| Crystal | Space group | System | Theory | Remark | Result |
|---|---|---|---|---|---|
| α-quartz silicon dioxide | P3$_2$21, No. 154 | vacancy–Sn complex (V$_{Si}$–Sn$_{Si}$), total spin moment of 0 μB in the -2 charge state and 1 μB in the -3 charge state | HISS | the same atoms are lower as another defect; a lower electronic state was found; it has rearranged away from the named sites; one charge is never the lowest (negative U); an unsure charge correction; such values missed their lab check | ΔE$_{rel}$ at q = -2, initial geometry q = -3 6.46 eV |
| bixbyite indium sesquioxide | Ia-3, No. 206 | Mg–Ge complex (Mg$_{In}$–Ge$_{In}$), charge state +1, total spin 1/2, In sites with CN = 6 (avg. In–O 2.18 Å) and CN = 6 (avg. 2.19 Å), point group ≈ C1 | DD-PBE0 on HSE06 geometries | a lower, rearranged state exists | summed spin population Σρ(Ge) 0.00 electrons; summed spin population Σρ(In) -0.02 electrons; summed spin population Σρ(Mg) -0.01 electrons; summed spin population Σρ(O) 1.03 electrons |
| the reaction RhF6* → RhF5* + F* on Rh(111) precovered with 9.9 Si per nm² | - | 1.01 nm² cell | harmonic transition-state theory on RPBE//rev-vdW-DF2 | an adsorbed state may be short-lived; it may split as it lands; may be too fast, as any rise to the separated fragments isn't counted; further bonds break past the saddle | log10 of the forward rate constant in s⁻¹ at 200 °C 12.9; log10 of the forward rate constant in s⁻¹ at 300 °C 12.9; log10 of the forward rate constant in s⁻¹ at 400 °C 12.9 |
| amorphous indium zinc oxide with an atomic In:Zn ratio of 2:1 | - | In atom (bonded to 5 O; to 6 O without the defect; 3.85 Å from the defect) at an O vacancy (charge +2; the missing O was bonded to 2 In and 1 Zn; nearest metals In at 2.4 Å, Zn at 2.6 Å, In at 2.8 Å, In at 3.0 Å and In at 3.1 Å) | LAK on r2SCAN geometries | such values missed their lab check, which had only other elements; a learned potential made the glass | ¹¹⁵In C_Q -227 MHz |